Calculated properties

Within r2SCAN+U, Cr$_{3}$SbO$_{6}$ (P2/c) is found to have a theoretical band gap of 2.19 eV.

Co4SnSb12 (Im-3) was studied in DFT (r2SCAN), where its bulk modulus equals 91 GPa.

The (10$\bar{1}$10) face of SrZr$_{4}$CN$_{4}$ (R$\bar{3}$m) was studied in DFT (r2SCAN) (remark: on (1 0 −1 10), N next to Sr, H to N and Sr), where its barrier to splitting adsorbed NH3 in r2SCAN equals 0.29 eV and its transition-state energy for splitting NH3 in r2SCAN equals -0.5 eV.

Nb$_{7}$Sb (I4/mmm) was studied in DFT (r2SCAN), where its density equals 8.69 g/cm³, its energy above competing phases equals 95 meV/atom, its cohesive energy equals 6.03 eV/atom and its states at Fermi level equals 0.91 per eV per atom.